Simulation summary

- Nb2O5 in Pmmn, -2% strain applied along the [001] axis: CHGNet 0.3.0 (machine-learned potential) min. optical phonon freq. at Γ (imag. as negative) 14.64 cm-1
- ZrSiC2 in R3m, under biaxial strain of +3.6% in the (0001) plane, other dimensions fixed: GGA-PBEsol min. optical phonon freq. at Γ (imag. as negative) 145.3 cm-1
- CoAg in P-6m2: MACE-MPA-0 (machine-learned potential) min. optical phonon freq. at Γ (imag. as negative) 82.49 cm-1
- HgO in P3221, -0.75% biaxial strain parallel to (0001): MACE-MPA-0+D3(BJ) (machine-learned potential) min. optical phonon freq. at Γ (imag. as negative) 43.06 cm-1
- Y2GaAlN4 in P3m1, 3 GPa: GGA-PBE min. optical phonon freq. at Γ (imag. as negative) 54.86 cm-1
- Fe2CoPt2Cu3 in Pmm2: PET-OMat-S (machine-learned potential) min. optical phonon freq. at Γ (imag. as negative) 93.25 cm-1
- Sr2Ta2Ir4Ga in C2/m: PET-MAD-S 1.6 (machine-learned potential) min. optical phonon freq. at Γ (imag. as negative) 72.35 cm-1
- TiSiO4 in Cmmm: PW91 min. optical phonon freq. at Γ (imag. as negative) 52.94 cm-1
- Ag6GaSb in Pmm2: SevenNet-l3i5 (machine-learned potential) min. optical phonon freq. at Γ (imag. as negative) 45.86 cm-1
- Pb4TeSe3 in Pm-3m: optB86b-vdW min. optical phonon freq. at Γ (imag. as negative) 14.09 cm-1
- CuFeV4O12 in P-1: CHGNet 0.3.0 (machine-learned potential) min. optical phonon freq. at Γ (imag. as negative) -44.07 cm-1
- BiInSb2Te6 in R3m: DFT-LDA min. optical phonon freq. at Γ (imag. as negative) 23.05 cm-1
- MoAsBr in P-6m2: rVV10 min. optical phonon freq. at Γ (imag. as negative) 22.37 cm-1
- CrCl3, 2D form, both in-plane lattice constants changed by -1.5%: SevenNet-l3i5 (machine-learned potential) min. optical phonon freq. at Γ (imag. as negative) 111.6 cm-1
- GaAl2As3 in P3m1: PET-MAD-S 1.6+D3(BJ) (machine-learned potential) min. optical phonon freq. at Γ (imag. as negative) 62.24 cm-1
- Ca2NH in P-3m1, +3% shear strain between [11-20] and [1-100]: PW91 min. optical phonon freq. at Γ (imag. as negative) 177.0 cm-1
- Ag5CuSn2 in Pmm2: GGA-PBE min. optical phonon freq. at Γ (imag. as negative) 50.16 cm-1
- Sn2Zn3As2O2 in I4/mmm: GGA-PBEsol min. optical phonon freq. at Γ (imag. as negative) -143.4 cm-1
- W2MoSi6 in C222, +0.8% biaxial strain parallel to (100): MACE-MPA-0 (machine-learned potential) min. optical phonon freq. at Γ (imag. as negative) 121.8 cm-1
- Mg2SnSiO6 in R3, +1.5% biaxial strain parallel to (0001): GGA-PBE min. optical phonon freq. at Γ (imag. as negative) 183.1 cm-1, ε∞ (isotropic average) 3.650, directionally averaged long-wavelength refractive index 1.911, birefringence n∥ − n⊥ relative to the optic axis -0.125
- InAlPSb in P-4m2: r²SCAN min. optical phonon freq. at Γ (imag. as negative) 49.72 cm-1
- β′-NbRu, +0.5% strain applied along the [110] axis: GGA-PBEsol min. optical phonon freq. at Γ (imag. as negative) 138.1 cm-1
- CdHgSTe in P3m1, -0.8% biaxial strain in the (0001) plane: GGA-PBE min. optical phonon freq. at Γ (imag. as negative) 20.76 cm-1
- La5YO9 in R3: MACE-MPA-0 (machine-learned potential) min. optical phonon freq. at Γ (imag. as negative) 79.13 cm-1
- TaWMoN3 in R3, -0.75% biaxial strain parallel to (0001): r²SCAN min. optical phonon freq. at Γ (imag. as negative) 155.7 cm-1
- Pb2ScVO6 in Amm2: GGA-PBEsol min. optical phonon freq. at Γ (imag. as negative) 48.28 cm-1
- GaAlP2 in P3m1: GGA-PBE min. optical phonon freq. at Γ (imag. as negative) 91.24 cm-1
- SiGe in R-3m, +2% biaxial strain parallel to (0001): GFN1-xTB (tight binding) min. optical phonon freq. at Γ (imag. as negative) 70.16 cm-1
- Hg4CBr4 in I4/mmm: PET-OMat-S (machine-learned potential) min. optical phonon freq. at Γ (imag. as negative) -205.2 cm-1
- Al2SeS in R3m: PET-OMAD-S+D3(BJ) (machine-learned potential) min. optical phonon freq. at Γ (imag. as negative) 70.54 cm-1
- Sn3CO8 in C2: GGA-PBEsol min. optical phonon freq. at Γ (imag. as negative) 62.83 cm-1
- HfSnO4 in Cmmm, +1.6% biaxial strain parallel to (001): GGA-PBEsol min. optical phonon freq. at Γ (imag. as negative) 120.1 cm-1